Calculated properties

## a-W0.67P0.05N0.28
r2SCAN meta-GGA results
remark: a learned potential made the glass
dens.: 15.42 g/cm3
energy of formation ΔEf: 0.0808 eV/atom

## amorphous Ta54Si10Te36 oxide
r2SCAN+rVV10 results
remark: a learned potential made the glass
dens.: 6.322 g/cm3
E: 69.8 GPa
mean number of nearest neighbours around a cation: 4.86
average bond distance: 1.923 Å
energy of formation ΔEf: -2.39 eV/atom

## a-Ge0.115As0.24Sb0.23Se0.415
a learned potential results
dens.: 4.896 g/cm3
atomic number density: 33.85 atoms/nm³
average coordination number: 2.808

## a-In0.64Mg0.22Sn0.14O1.46
r2SCAN+rVV10 results
remark: a learned potential made the glass
dens.: 6.160 g/cm3
E: 115 GPa
mean number of nearest neighbours around a cation: 5.45
average bond distance: 2.121 Å
energy of formation ΔEf: -1.98 eV/atom

## amorphous Fe59Zr19Si14Y8
r2SCAN meta-GGA results
remark: a learned potential made the glass
dens.: 6.598 g/cm3
average coordination number: 12.2
average bond distance: 2.786 Å
energy of formation ΔEf: -0.108 eV/atom

## amorphous La54Y36Sr10 oxynitride with 39% N
r2SCAN+rVV10 results
remark: a learned potential made the glass
dens.: 5.591 g/cm3
E: 76.3 GPa
mean number of nearest neighbours around a cation: 5.44
average bond distance: 2.426 Å
energy of formation ΔEf: -2.69 eV/atom

## amorphous Ge31Ga11Se58
r2SCAN+rVV10 results
remark: a learned potential made the glass
dens.: 4.629 g/cm3
E: 27.2 GPa
average coordination number: 2.93
average bond distance: 2.451 Å
energy of formation ΔEf: -0.286 eV/atom

## a-Ga0.3As0.25Se0.14S0.31
r2SCAN+rVV10 results
remark: a learned potential made the glass
dens.: 4.106 g/cm3
E: 38.8 GPa
average coordination number: 3.16
average bond distance: 2.388 Å
energy of formation ΔEf: -0.425 eV/atom

## a-In0.06Ge0.23Se0.71
r2SCAN+rVV10 results
remark: a learned potential made the glass
dens.: 4.345 g/cm3
E: 15.5 GPa
average coordination number: 2.67
average bond distance: 2.430 Å
energy of formation ΔEf: -0.214 eV/atom

## a-In0.64Sn0.36O1.68
r2SCAN+rVV10 results
remark: a learned potential made the glass
dens.: 6.727 g/cm3
E: 119 GPa
mean number of nearest neighbours around a cation: 5.70
average bond distance: 2.122 Å
energy of formation ΔEf: -1.77 eV/atom

## a-As0.05Te0.16S0.79
r2SCAN+rVV10 results
remark: a learned potential made the glass
dens.: 2.897 g/cm3
E: 12.4 GPa
average coordination number: 2.09
average bond distance: 2.232 Å
energy of formation ΔEf: 0.102 eV/atom

## amorphous Ta82Mg12Hf6 oxide
r2SCAN+rVV10 results
remark: a learned potential made the glass
dens.: 7.159 g/cm3
E: 90.1 GPa
mean number of nearest neighbours around a cation: 5.57
average bond distance: 1.976 Å
energy of formation ΔEf: -3.07 eV/atom

## a-La0.64Al0.24Hf0.06Zr0.06O1.56
r2SCAN+rVV10 results
remark: a learned potential made the glass
dens.: 5.853 g/cm3
E: 92.3 GPa
mean number of nearest neighbours around a cation: 6.06
average bond distance: 2.320 Å
energy of formation ΔEf: -3.62 eV/atom

## amorphous Fe56B31Sc13
r2SCAN meta-GGA results
remark: a learned potential made the glass
dens.: 6.065 g/cm3
average coordination number: 11.6
average bond distance: 2.490 Å
energy of formation ΔEf: -0.107 eV/atom

## amorphous Ba36Al35Hf29 oxide
r2SCAN+rVV10 results
remark: a learned potential made the glass
dens.: 5.714 g/cm3
E: 72.4 GPa
mean number of nearest neighbours around a cation: 5.58
average bond distance: 2.301 Å
energy of formation ΔEf: -3.38 eV/atom

## amorphous Ge38Te46S16
r2SCAN+rVV10 results
remark: a learned potential made the glass
dens.: 4.878 g/cm3
E: 22.6 GPa
average coordination number: 2.78
average bond distance: 2.560 Å
energy of formation ΔEf: -0.0174 eV/atom

## a-Al0.38Ba0.33Si0.15Ca0.14O1.34
r2SCAN+rVV10 results
remark: a learned potential made the glass
dens.: 3.950 g/cm3
E: 61.7 GPa
mean number of nearest neighbours around a cation: 5.28
average bond distance: 2.291 Å
energy of formation ΔEf: -3.22 eV/atom

## a-Ge0.11Sb0.33Te0.31S0.25
r2SCAN+rVV10 results
remark: a learned potential made the glass
dens.: 5.130 g/cm3
E: 23.4 GPa
average coordination number: 2.68
average bond distance: 2.686 Å
energy of formation ΔEf: -0.0778 eV/atom

## a-SiAlOxNy (Si:Al = 72:28, O:N = 77:23)
r2SCAN+rVV10 results
remark: a learned potential made the glass
dens.: 2.644 g/cm3
E: 119 GPa
mean number of nearest neighbours around a cation: 4.07
average bond distance: 1.702 Å
energy of formation ΔEf: -2.50 eV/atom

## a-Si0.68B0.21Sr0.11O1.785
r2SCAN+rVV10 results
remark: a learned potential made the glass
dens.: 2.484 g/cm3
E: 61.4 GPa
mean number of nearest neighbours around a cation: 4.09
average bond distance: 1.746 Å
energy of formation ΔEf: -2.93 eV/atom

## amorphous Si59Al24Sr17 oxide
r2SCAN+rVV10 results
remark: a learned potential made the glass
dens.: 2.765 g/cm3
E: 71.1 GPa
mean number of nearest neighbours around a cation: 4.53
average bond distance: 1.916 Å
energy of formation ΔEf: -3.10 eV/atom

## a-Ta0.36Ba0.25Si0.24Zr0.15O1.93
r2SCAN+rVV10 results
remark: a learned potential made the glass
dens.: 5.715 g/cm3
E: 71.2 GPa
mean number of nearest neighbours around a cation: 5.93
average bond distance: 2.231 Å
energy of formation ΔEf: -3.22 eV/atom

## amorphous Ti71Ge18Nb11 oxide
r2SCAN+rVV10 results
remark: a learned potential made the glass
dens.: 4.000 g/cm3
E: 98.1 GPa
mean number of nearest neighbours around a cation: 5.30
average bond distance: 1.903 Å
energy of formation ΔEf: -2.94 eV/atom

## amorphous Ba34Ti7Te59 oxide
r2SCAN+rVV10 results
remark: a learned potential made the glass
dens.: 5.188 g/cm3
E: 33.5 GPa
mean number of nearest neighbours around a cation: 5.22
average bond distance: 2.372 Å
energy of formation ΔEf: -1.93 eV/atom

## amorphous Sn49Si30Zn21 oxide
r2SCAN+rVV10 results
remark: a learned potential made the glass
dens.: 5.081 g/cm3
E: 98.6 GPa
mean number of nearest neighbours around a cation: 4.93
average bond distance: 1.939 Å
energy of formation ΔEf: -2.08 eV/atom

## a-Ge0.23Sb0.15Te0.53S0.09
r2SCAN+rVV10 results
remark: a learned potential made the glass
dens.: 5.351 g/cm3
E: 22.1 GPa
average coordination number: 2.75
average bond distance: 2.705 Å
energy of formation ΔEf: -0.00129 eV/atom

## a-Si0.61Ca0.2La0.19O1.705
r2SCAN+rVV10 results
remark: a learned potential made the glass
dens.: 3.440 g/cm3
E: 68.9 GPa
mean number of nearest neighbours around a cation: 5.05
average bond distance: 2.057 Å
energy of formation ΔEf: -3.23 eV/atom

## a-Al0.26Hf0.25Zr0.25Ti0.24O1.87
r2SCAN+rVV10 results
remark: a learned potential made the glass
dens.: 5.729 g/cm3
E: 136 GPa
mean number of nearest neighbours around a cation: 5.75
average bond distance: 2.014 Å
energy of formation ΔEf: -3.47 eV/atom

## Co0.72Fe0.15Ta0.05B0.08 metallic glass
r2SCAN meta-GGA results
remark: a learned potential made the glass
dens.: 9.190 g/cm3
average coordination number: 12.5
average bond distance: 2.504 Å
energy of formation ΔEf: 0.0569 eV/atom

## a-Si0.93Ca0.07O1.93
r2SCAN+rVV10 results
remark: a learned potential made the glass
dens.: 2.347 g/cm3
E: 70.8 GPa
mean number of nearest neighbours around a cation: 4.07
average bond distance: 1.686 Å
energy of formation ΔEf: -3.00 eV/atom

## amorphous Si70B30 oxide
r2SCAN+rVV10 results
remark: a learned potential made the glass
dens.: 2.128 g/cm3
E: 52.8 GPa
mean number of nearest neighbours around a cation: 3.69
average bond distance: 1.558 Å
energy of formation ΔEf: -2.85 eV/atom

## W0.76Ta0.24 metallic glass
r2SCAN meta-GGA results
remark: a learned potential made the glass
dens.: 17.90 g/cm3
average coordination number: 12.9
average bond distance: 2.917 Å
energy of formation ΔEf: 0.335 eV/atom